{"compound": "Sr8PdN4", "space_group": "R-3m", "method": "anisotropic Eliashberg theory in r²SCAN", "T_c (anisotropic Eliashberg, r2SCAN, any SOC correction included) [K]": 0.0}
{"compound": "SrLaGa3", "space_group": "Cmcm", "method": "anisotropic Eliashberg theory in r²SCAN", "T_c (anisotropic Eliashberg, r2SCAN, any SOC correction included) [K]": 1.0}